{"compound": "α-Al2O3", "space_group": "R-3c", "system": "Cl on O's site next to Hf on Al's site, charge +1, spin 1/2, about C1 symmetry, nucleus: Al with 6 O at 1.84 to 2.00 Å, 3.48 Å from the atom with the most spin", "method": "HSE", "remark": "the isotropic part lacks core polarization", "isotropic component of the aluminum-27 hyperfine interaction [MHz]": 25.5, "axial part b of the aluminum-27 hyperfine interaction (A∥ = A_iso + 2b) [MHz]": 1.50}
{"compound": "w-aluminum nitride", "system": "V_Al-Be_Al associate, charge -1, spin 3/2, about Cs symmetry, nucleus: Al with 4 N at 1.87 to 1.89 Å, 5.02 Å from the atom with the most spin", "method": "HSE", "remark": "a state with opposed spins is lower; the ground state is unsure; the isotropic part lacks core polarization", "isotropic component of the aluminum-27 hyperfine interaction [MHz]": -8.18, "axial part b of the aluminum-27 hyperfine interaction (A∥ = A_iso + 2b) [MHz]": 0.43}